First-principles data

| Compound | Functional | Remark | Common logarithm of the doping limit per cubic centimetre |
|---|---|---|---|
| GaP doped to 10^17.7 cm⁻³ with beryllium, grown at 900 °C in 10^−2 bar of hydrogen with the anion chemical potential a fraction 0.45 of the way from the anion-poor to the anion-rich limit, and subsequently annealed at 500 °C | HSE (33% exact exchange) defect energies in mass action | in holes, at the solubility limit | 19.17 |